According to LAK on r2SCAN geometries, an O atom (bonded to 2 In and 1 Ga at 1.85 to 2.17 Å) in a-InGaZnO₄ at a low density of 5.24 g/cm³ (undefected host, quenched structure no. 1) (remark: such values missed their lab check; a learned potential made the glass) has a ¹⁷O C_Q of 3.45 MHz.